Computed values

According to HSE06@PBE, Ga3AlAs4 [Cm] (+1% biaxial strain in the (001) plane) has a computed smallest direct gap of 1.348 eV. Experiment gives Ga0.75Al0.25As (alloy, F-43m) a band gap of 1.81 eV (film, 300 K, direct, reflectivity).